First-principles data

r²SCAN predicts that amorphous SiO2/largely crystalline HfO2 with an oxide layer of 75% La and 25% Ga (remark: a learned potential made the glass) has a threshold voltage shift ΔVth of -0.557 V, an additional thickness of 2.722 Å and an energy per cation relative to the crystalline oxide of -0.411 eV.
r²SCAN gives a-SiO₂/largely crystalline HfO₂ with a layer of (Ba,Nb)Ox, Ba:Nb = 50:50 (remark: a learned potential made the glass) a threshold voltage shift ΔVth of -0.804 V, an additional thickness of 3.203 Å and an energy per cation relative to the crystalline oxide of -1.066 eV.
r²SCAN predicts that amorphous SiO2/largely crystalline HfO2 with an oxide layer of 75% Ga and 25% Ti (remark: a learned potential made the glass) has a threshold voltage shift ΔVth of 0.077 V, an additional thickness of 2.183 Å and an energy per cation relative to the crystalline oxide of 0.301 eV.
r²SCAN predicts that a-SiO₂/largely crystalline HfO₂ with a layer of (Li,U)Ox, Li:U = 50:50 (remark: a learned potential made the glass) has a threshold voltage shift ΔVth of -0.603 V, an additional thickness of 2.494 Å and an energy per cation relative to the crystalline oxide of -0.186 eV.
r²SCAN predicts that amorphous SiO2/largely crystalline HfO2 with an oxide layer of 50% C and 50% Y (remark: a learned potential made the glass) has a threshold voltage shift ΔVth of -0.481 V, an additional thickness of 3.159 Å and an energy per cation relative to the crystalline oxide of -0.126 eV.
r²SCAN gives a-SiO₂/largely crystalline HfO₂ with a layer of (Mg,Sm)Ox, Mg:Sm = 50:50 (remark: a learned potential made the glass) a threshold voltage shift ΔVth of -0.436 V, an additional thickness of 2.145 Å and an energy per cation relative to the crystalline oxide of -0.046 eV.
r²SCAN predicts that amorphous SiO2/largely crystalline HfO2 with an oxide layer of 75% Ta and 25% Li (remark: a learned potential made the glass) has a threshold voltage shift ΔVth of -0.517 V, an additional thickness of 2.715 Å and an energy per cation relative to the crystalline oxide of -0.029 eV.
r²SCAN predicts that a-SiO₂/largely crystalline HfO₂ with a layer of (Nb,Sr)Ox, Nb:Sr = 75:25 (remark: a learned potential made the glass) has a threshold voltage shift ΔVth of -0.516 V, an additional thickness of 3.154 Å and an energy per cation relative to the crystalline oxide of -0.423 eV.
r²SCAN gives a-SiO₂/largely crystalline HfO₂ with a layer of (Dy,Pa)Ox, Dy:Pa = 50:50 (remark: a learned potential made the glass) a threshold voltage shift ΔVth of -0.192 V, an additional thickness of 2.935 Å and an energy per cation relative to the crystalline oxide of 0.032 eV.
r²SCAN gives a-SiO₂/largely crystalline HfO₂ with a layer of (Gd,Ho)Ox, Gd:Ho = 50:50 (remark: a learned potential made the glass) a threshold voltage shift ΔVth of -0.358 V, an additional thickness of 2.576 Å and an energy per cation relative to the crystalline oxide of -0.054 eV.
r²SCAN predicts that amorphous SiO₂/predominantly crystalline HfO₂ with an oxide layer of indium at 10.9×10¹⁴ cations/cm² (remark: a learned potential made the glass; this method failed its lab check) has a threshold voltage shift ΔVth of -0.212 V, an additional thickness of 3.571 Å and an energy per cation relative to the crystalline oxide of 0.315 eV.
r²SCAN predicts that amorphous SiO2/largely crystalline HfO2 with an oxide layer of Ta, at 10.9×10¹⁴ cations/cm² (remark: a learned potential made the glass; this method failed its lab check) has a threshold voltage shift ΔVth of -0.365 V, an additional thickness of 4.900 Å and an energy per cation relative to the crystalline oxide of 0.232 eV.
r²SCAN predicts that amorphous SiO2/largely crystalline HfO2 with an oxide layer of 75% Al and 25% P (remark: a learned potential made the glass) has a threshold voltage shift ΔVth of 0.041 V, an additional thickness of 2.421 Å and an energy per cation relative to the crystalline oxide of 0.060 eV.
r²SCAN gives a-SiO₂/largely crystalline HfO₂ with a layer of (P,Li)Ox, P:Li = 75:25 (remark: a learned potential made the glass) a threshold voltage shift ΔVth of -0.681 V, an additional thickness of 3.216 Å and an energy per cation relative to the crystalline oxide of -0.931 eV.
r²SCAN gives amorphous SiO2/largely crystalline HfO2 with an oxide layer of Y (remark: a learned potential made the glass) a threshold voltage shift ΔVth of -0.468 V, an additional thickness of 2.574 Å and an energy per cation relative to the crystalline oxide of -0.048 eV.
r²SCAN gives a-SiO₂/largely crystalline HfO₂ with a layer of (Dy,Rb)Ox, Dy:Rb = 75:25 (remark: a learned potential made the glass) a threshold voltage shift ΔVth of -0.789 V, an additional thickness of 2.646 Å and an energy per cation relative to the crystalline oxide of -0.557 eV.
r²SCAN gives a-SiO₂/largely crystalline HfO₂ with a layer of (Gd,La)Ox, Gd:La = 50:50 (remark: a learned potential made the glass) a threshold voltage shift ΔVth of -0.617 V, an additional thickness of 2.789 Å and an energy per cation relative to the crystalline oxide of -0.343 eV.
r²SCAN predicts that a-SiO₂/largely crystalline HfO₂ with a layer of (Ta,Ce)Ox, Ta:Ce = 75:25 (remark: a learned potential made the glass) has a threshold voltage shift ΔVth of -0.377 V, an additional thickness of 3.251 Å and an energy per cation relative to the crystalline oxide of 0.268 eV.
r²SCAN gives a-SiO₂/largely crystalline HfO₂ with a layer of (Lu,Nd)Ox, Lu:Nd = 50:50 (remark: a learned potential made the glass) a threshold voltage shift ΔVth of -0.295 V, an additional thickness of 2.562 Å and an energy per cation relative to the crystalline oxide of -0.169 eV.
r²SCAN gives a-SiO₂/largely crystalline HfO₂ with a layer of (Be,Sc)Ox, Be:Sc = 75:25 (remark: a learned potential made the glass) a threshold voltage shift ΔVth of 0.051 V, an additional thickness of 1.360 Å and an energy per cation relative to the crystalline oxide of 0.407 eV.
r²SCAN gives amorphous SiO2/largely crystalline HfO2 with an oxide layer of 75% Mo and 25% Ge (remark: a learned potential made the glass) a threshold voltage shift ΔVth of -0.179 V, an additional thickness of 4.104 Å and an energy per cation relative to the crystalline oxide of -0.004 eV.
r²SCAN predicts that amorphous SiO₂/largely crystalline HfO₂ with a layer of Ta-W oxide containing 50% Ta and 50% W at a coverage of 3.6×10¹⁴ cations/cm² (remark: a learned potential made the glass; this method failed its lab check) has a threshold voltage shift ΔVth of -0.165 V, an additional thickness of 2.025 Å and an energy per cation relative to the crystalline oxide of 0.239 eV.
r²SCAN gives a-SiO₂/largely crystalline HfO₂ with a layer of (Ga,Ta)Ox, Ga:Ta = 50:50 (remark: a learned potential made the glass) a threshold voltage shift ΔVth of 0.022 V, an additional thickness of 2.695 Å and an energy per cation relative to the crystalline oxide of 0.229 eV.
r²SCAN gives a-SiO₂/largely crystalline HfO₂ with a layer of (Gd,V)Ox, Gd:V = 75:25 (remark: a learned potential made the glass) a threshold voltage shift ΔVth of -0.349 V, an additional thickness of 2.868 Å and an energy per cation relative to the crystalline oxide of -0.213 eV.